Simulation summary

amorphous In-Zn oxide (In:Zn = 1:1), O atom (bonded to 2 In and 2 Zn; 3.39 Å from the defect) at an O vacancy holding one H (charge -1; as H on metal; the missing O was bonded to 1 In and 2 Zn; nearest metals Zn at 1.7 Å, In at 1.9 Å, Zn at 2.0 Å, Zn at 3.1 Å and Zn at 3.4 Å)
functional: DFT-r2SCAN
remark: such values missed their lab check; a learned potential made the glass; it may ionize in a larger cell; metals trap two of the electrons, and in HSE06 such forms are almost never as stable as charge +1
C_Q(¹⁷O): -1.34 MHz
asymmetry η_Q of the quadrupole coupling tensor: 0.72

amorphous multicomponent oxide with In, Ga and Zn cations in a mole ratio of 4:1:1, O atom (bonded to 2 In, 1 Ga and 1 Zn; 3.67 Å from the defect) at an O vacancy (charge 0; the missing O was bonded to 2 In and 1 Ga; nearest metals Ga at 1.6 Å, In at 1.8 Å, In at 2.5 Å, In at 3.3 Å and In at 3.5 Å)
functional: HSE06 on r²SCAN geometries
remark: such values missed their lab check; a learned potential made the glass
C_Q(¹⁷O): -2.05 MHz

amorphous In-Ga oxide (In:Ga = 3:1), O atom (of a hydroxyl; neighbours In at 2.24 Å (which has 6 O), In at 2.40 Å (6 O), In at 2.47 Å (6 O); H at 0.977 Å; 0.98 Å from the defect) at interstitial H (charge +1; as a hydroxyl; nearest metals In at 2.4 Å, In at 2.6 Å, In at 2.6 Å, In at 2.8 Å and In at 2.9 Å)
functional: DFT-r2SCAN
remark: such values missed their lab check; a learned potential made the glass
C_Q(¹⁷O): -5.94 MHz
asymmetry η_Q of the quadrupole coupling tensor: 0.76

amorphous In-Ga-Zn oxide (In:Ga:Zn = 1:4:1), O atom (bonded to 2 In and 1 Ga; 3.32 Å from the defect) at an O vacancy (charge 0; the missing O was bonded to 1 In and 2 Ga; nearest metals In at 1.2 Å, Ga at 1.6 Å, Ga at 3.2 Å, Ga at 3.3 Å and Ga at 3.4 Å)
functional: DFT-r2SCAN
remark: such values missed their lab check; a learned potential made the glass; includes a lasting rearrangement of the glass
C_Q(¹⁷O): 4.73 MHz
asymmetry η_Q of the quadrupole coupling tensor: 0.12

amorphous In-Zn oxide (In:Zn = 2:1), O atom (bonded to 3 In and 1 Zn; 3.25 Å from the defect) at an O vacancy (charge 0; the missing O was bonded to 4 In; nearest metals In at 1.7 Å, In at 2.4 Å, In at 2.5 Å, In at 2.8 Å and Zn at 3.7 Å)
functional: DFT-r2SCAN
remark: such values missed their lab check; a learned potential made the glass; includes a lasting rearrangement of the glass
C_Q(¹⁷O): 1.44 MHz
asymmetry η_Q of the quadrupole coupling tensor: 0.58

In-Ga-O in the amorphous phase (In:Ga at. ratio 1:1), O atom (bonded to 4 In at 2.12 to 2.37 Å), defect-free, quenched sample 8
functional: HSE06 on r²SCAN geometries
remark: such values missed their lab check; a learned potential made the glass
C_Q(¹⁷O): 2.74 MHz

Ga-Zn-O in the amorphous phase (Ga:Zn at. ratio 1:1), O atom (bonded to 2 Ga and 1 Zn; 3.12 Å from the defect) at an O vacancy holding one H (charge +1; as H on metal; the missing O was bonded to 2 Ga and 1 Zn; nearest metals Ga at 1.8 Å, Zn at 2.0 Å, Ga at 3.1 Å, Ga at 3.5 Å and Zn at 3.6 Å)
functional: HSE06 on r²SCAN geometries
remark: such values missed their lab check; a learned potential made the glass
C_Q(¹⁷O): 6.69 MHz

In-Zn-O in the amorphous phase (In:Zn at. ratio 5:1), O atom (bonded to 4 In at 2.15 to 2.35 Å), defect-free, quenched sample 6
functional: HSE06 on r²SCAN geometries
remark: such values missed their lab check; a learned potential made the glass
C_Q(¹⁷O): -1.96 MHz